First-principles data

Formula, Space group, Functional, Largest spin moment on one atom [μB]
K₅Mn₂FeO₆ (potassium manganese iron oxide), #122, PBE+U, 4.420